Simulation summary

[rev-vdW-DF2] PtSSe (Pm), sheet, 1L: CBM depth below vacuum = 4.47 eV
[HISS+SOC] RaCd2Sb2 (P-3m1), (11-20) surface plane, 12.0 Å thick: CBM depth below vacuum = 3.01 eV
[DFT (PBEsol)] CaAl2Te4 (P4/nbm), (100) surface plane, 12.0 Å thick: CBM depth below vacuum = 3.92 eV
[DFT (PBEsol)] Ba3Mg2As4 (C2/m), (010) surface plane, 6.8 Å thick: CBM depth below vacuum = 2.97 eV